DLPNO-CCSD(T)/CBS//B3LYP-D4 plus ωB97M-V/SMD solvation gives the oxidation of the Si–H bond in Si(OH)3-H by HO2⁻ in water (stepwise oxidation mechanism, 3 additional explicit waters, etchant concentration 1 mol/L) (remark: this method missed its lab check) a relative Gibbs energy of the pre-reactive complex (25 °C, separated reactants as zero) of -8.7 kJ/mol, a ΔG‡(TS1) vs. separated reactants (Si–O formation, 25 °C) of 17.7 kJ/mol, a Gibbs energy of the addition intermediate at 25 °C measured from the isolated reactants of 2.5 kJ/mol, a ΔG‡ of TS2 for H transfer with O–H formation, Si–H cleavage and O–O cleavage at 25 °C, measured from the separated reactants of 40.4 kJ/mol and a Gibbs free energy of the product complex relative to the separated reactants at 25 °C of -461.7 kJ/mol.
r²SCAN+rVV10 gives the reaction MoCl5 → MoCl4* + Cl* at a full inhibitor layer of butanoic acid (bound by nPrCOOH → C4H7O* + O* + ½ H2; 3.9 per nm²) on bare Mo(110) (1.54 nm² cell) (remark: not checked against measurements; other bonds change too; the inhibitors move aside, over an unknown barrier) a reaction energy before product desorption, relative to the separated reactants of -1.90 eV.
GGA-PBEsol predicts that V_Rh-mediated Zr_Rh diffusion in Rh (rhodium) (path: the lowest for long-range travel) (remark: this method missed its lab check) has an E_m(ΔV/V_0 = -1.5%, hydrostatic strain) of 2.132 eV, an E_m(ΔV/V_0 = +1.5%, hydrostatic strain) of 1.972 eV, a migration energy at -2% biaxial strain in the (111) plane for the most favorable orientation of 2.143 eV, a migration energy at +2% biaxial strain in the (111) plane for the most favorable orientation of 1.863 eV, an activation energy for migration in the most favorable orientation, uniaxially stressed along [100] to -1% strain of 1.992 eV and an activation energy for migration in the most favorable orientation, uniaxially stressed along [100] to +1% strain of 1.935 eV.
r2SCAN meta-GGA predicts that β-Ga2O3 (C2/m) with W on 1.67% of the Ga sites (6.3×10²⁰ cm⁻³) (periodic array of neutral dopants, site beside 6 O, at the undoped r2SCAN lattice, site symmetry m, no spin-orbit coupling) (remark: the same calculation in HSE06 missed its lab check; dopant states pin the Fermi level, so the carrier count is an estimate) has a m_opt,a of the pristine host under rigid-band electron doping to the same carrier concentration of 0.317 m0, a m_opt,b of the pristine host under rigid-band electron doping to the same carrier concentration of 0.317 m0 and a Drude optical mass along a × b for the undoped host bands rigidly filled with the same number of conduction electrons of 0.304 m0.
optB88-vdW//r²SCAN+rVV10 predicts that the reaction MoO2Cl2 → MoO2Cl2* (between the inhibitors) at a full inhibitor layer of acetylacetone (enol) (bound by Hacac → C5H7O2* + ½ H2; 3.4 per nm²), less one molecule per cell, on bare TiN(100) (1.78 nm² cell) (remark: not checked against measurements; the top may be a constrained point on the way into the layer) has an apparent activation energy relative to the separated reactants of -0.91 eV.
r²SCAN-D4//ωB97X-D3(BJ) gives electron-impact dissociative attachment of BF2(OH2) gas forming BF(OH2) and F⁻ (remark: not checked against measurements; a ligand is only loosely held, with no true bond) a 0 K thermochemical threshold energy of 2.17 eV.
r²SCAN+rVV10 gives the clean amorphous InGaZnO4 surface after O-to-S exchange at 1.7 sites per nm² (1.16 nm^2 surface supercell) (remark: one patch of a glass that a learned potential made) a q_S from Bader charge analysis, averaged over added S with 2 Ga in the first coordination shell of -0.86 e and a mean S-Ga bond length for added S bonded to 2 Ga of 2.222 angstrom.
ωB97M-V//ωB97X-D3(BJ) gives the gas-phase ion-pair formation e⁻ + SiCl3(NMe2) → SiCl3⁻ + NMe2⁺ + e⁻ (remark: not checked against measurements; a ground state's spin is unsure; the ion is taken intact, though it has a lower isomer) a 0 K thermochemical threshold energy of 10.01 eV.
ωB97M-V//PBE0-D3(BJ) predicts that gaseous AsH has a ground-state spin multiplicity of 3.
PBEsol ΔSCF on HSE06 geometries predicts that an O atom (bonded to 2 Ga at 1.93 to 2.00 Å, 1 Zn at 1.97 Å and 1 In at 2.36 Å; 2.4 Å from the defect's centre; 4.7 Å into the amorphous InGa3Zn2O8 from the interface) at an O vacancy (charge 0; 4.1 Å into the amorphous InGa3Zn2O8 from the interface) in a stack of HfO2 on InGa3Zn2O8 (both amorphous) (remark: atoms' shifts narrowly missed their lab check; one small model of the interface; includes a wider rearrangement of the stack) has a ΔE_B(O 1s) referenced to the average line position inside the a-InGa3Zn2O8 layer without the defect of 0.38 eV, an O 1s core-level shift in the initial-state approximation, relative to the average for atoms inside the amorphous InGa3Zn2O8 in the absence of the defect of 0.66 eV and an O 1s binding energy shift arising from final-state effects, relative to the average line inside the amorphous InGa3Zn2O8 in the absence of the defect of -0.28 eV.
RPBE on r²SCAN+rVV10 geometries gives tetragonal (P4mm) BaTiO3(001) sandwiched between short-circuited Ag(001) electrodes (17 cation planes thick, ending in BaO, fcc Ag strained to fit the film, abrupt single-domain model) (remark: the same calculation in r2SCAN+rVV10 missed its lab check; sensitive to the k-mesh; includes any change in the interface's bonding) an n-type Schottky barrier for P away from the electrode relative to P toward it of 0.75 eV.
GGA-PBEsol predicts that rutile-phase TiO2 doped substitutionally with 1 Al in place of Ti and interstitially with 1 H per 8 formula units (fully strained single-domain (110) epilayer on MoO2, lowest-energy configuration sampled, SG P1, axes as in ideal rutile, a ≤ b, at 0 K and constant strain) (remark: the same calculation in r2SCAN+rVV10 missed its lab check; undoped rutile TiO2 comes out much too soft) has a mean static relative permittivity of 55.0, a static out-of-plane permittivity of 53.7, a static dielectric constant ε_0 in the a direction of 43.8, a total (electronic + ionic) dielectric constant along b of 43.3 and an ε_c(0) of 78.0.